DFT results

Calculations on trigonal SnGeTe$_{3}$ in P$\bar{3}$1m with r2SCAN+rVV10 yield an avg. Bader vol. (Sn) of 23.9 Å³, an avg. Bader vol. (Ge) of 20.0 Å³ and an avg. Bader vol. (Te) of 38.4 Å³.
Calculations on orthorhombic ZrPdIn$_{2}$ in Cmcm with DFT (r2SCAN) yield a mean imaginary part of the interband dielectric function from 800 to 2500 nm of 28.
Calculations on C15H14BrCuN3O2 in P-1 with hybrid DFT (HSE06) yield a theoretical smallest valence-to-conduction band separation at the same k-point of 3.38 eV.
Calculations on orthorhombic K$_{2}$CuVS$_{4}$ in Fddd with hybrid DFT (HSE06) yield a theoretical smallest valence-to-conduction band separation at the same k-point of 2.51 eV and a theoretical band-gap energy (incl. SOC) of 2.28 eV.
Calculations on BaCu4Al2 in I4/mcm with DFT (r2SCAN) yield an imaginary part of the dielectric constant due to interband transitions at 0.5 eV of 91, an imaginary part of the dielectric constant due to interband transitions at 0.75 eV of 46, an imaginary part of the dielectric constant due to interband transitions at 1 eV of 25, an imaginary part of the dielectric constant due to interband transitions at 1.25 eV of 17, an imaginary part of the dielectric constant due to interband transitions at 1.5 eV of 14 and an imaginary part of the dielectric constant due to interband transitions at 2 eV of 11.
Calculations on TaCoRuGa in F-43m with DFT (r2SCAN) yield a Bader partial charge averaged over Ta sites of 1.26 e, a Bader partial charge averaged over Co sites of -0.31 e, a Bader partial charge averaged over Ru sites of -1.16 e and a Bader partial charge averaged over Ga sites of 0.22 e.
With r2SCAN+U shifted to the HSE06 gap, we obtain for rhombohedral Fe(H$_{2}$PO$_{4}$)$_{3}$ in R$\bar{3}$c a refractive index at 589 nm (E ⊥ c) of 1.54 and a refractive index n$_{c}$ at 589 nm of 1.55.
Calculations on tetragonal Sn$_{5}$SbTe$_{4}$ in I4/mmm with r2SCAN+rVV10 yield a nearest-neighbour bond length d(Sn–Sb) of 3.06 Å and a nearest-neighbour bond length d(Sn–Te) of 3.13 Å.